Within derived from HSE06, and from the study of self-trapping (r²SCAN+rVV10, with the carrier's self-interaction removed), Na3YBr6 [P21/c] is found to have a calculated band-gap energy reduced by the depth of the small hole polaron level of 3.28 eV.

PaOBr3 [C2/m] was studied in derived from HSE06, and from the study of self-trapping (r²SCAN+rVV10, with the carrier's self-interaction removed), where its calculated band-gap energy reduced by the depth of the small hole polaron level equals 1.73 eV.

chromatite (CaCrO4) was studied in derived from HSE06, and from the study of self-trapping (r²SCAN+rVV10, with the carrier's self-interaction removed), where its calculated band-gap energy reduced by the depth of the small hole polaron level equals 2.73 eV.

Within derived from HSE06, and from the study of self-trapping (r²SCAN, with the carrier's self-interaction removed), Ra3Sb2O8 [R-3m] is found to have a calculated band-gap energy reduced by the depth of the small hole polaron level of 1.68 eV.

CaB2N2H10 [C2] was studied in derived from HSE06, and from the study of self-trapping (r²SCAN+rVV10, with the carrier's self-interaction removed), where its calculated band-gap energy reduced by the depth of the small hole polaron level equals 2.99 eV.

Within derived from HSE06, and from the study of self-trapping (r²SCAN, with the carrier's self-interaction removed), LiWO2(PO4) [Pna21] is found to have a calculated band-gap energy reduced by the depth of the small hole polaron level of 2.92 eV.

Ca2As2O7 [P-1] was studied in derived from HSE06, and from the study of self-trapping (r²SCAN, with the carrier's self-interaction removed), where its calculated band-gap energy reduced by the depth of the small hole polaron level equals 3.12 eV.

Within derived from HSE06, and from the study of self-trapping (r²SCAN, with the carrier's self-interaction removed), LiCa2CuN2 [P42/mnm] is found to have a calculated band-gap energy reduced by the depth of the small hole polaron level of 1.66 eV.

Na3InCl6 [P-31c] was studied in derived from HSE06, and from the study of self-trapping (r²SCAN+rVV10, with the carrier's self-interaction removed), where its calculated band-gap energy reduced by the depth of the small hole polaron level equals 2.28 eV.

Within derived from HSE06, and from the study of self-trapping (r²SCAN+rVV10, with the carrier's self-interaction removed), CaSnSiO5 [C2/c] is found to have a calculated band-gap energy reduced by the depth of the small hole polaron level of 3.07 eV.

Within derived from HSE06, and from the study of self-trapping (r²SCAN, with the carrier's self-interaction removed), K2ZnO2 [Ibam] is found to have a calculated band-gap energy reduced by the depth of the small hole polaron level of 2.52 eV.

Sb4O5Br2 [P21/c] was studied in derived from HSE06, and from the study of self-trapping (r²SCAN+rVV10, with the carrier's self-interaction removed), where its calculated band-gap energy reduced by the depth of the small hole polaron level equals 2.31 eV.